[hybrid DFT (HSE06)] Ca3Sn2PbSe6 in C2/m (remark: doubtful: it includes the strain energy of another functional's geometry): mixing energy relative to CaPbSe2 and CaSnSe2 in the P4/mmm structure = 0.692 meV atom⁻¹